First-principles data

We ran RPBE//PBE0-D3(BJ) on the gas-phase reaction Al(CH3CH(CH2)CH3)2I → AlH(CH3CH(CH2)CH3)I + CH3C(CH2)CH3 (remark: the same calculation in ωB97M-V missed its lab check on main-group barriers) and found that its activation enthalpy at 298 K (one step) is 96.8 kJ/mol.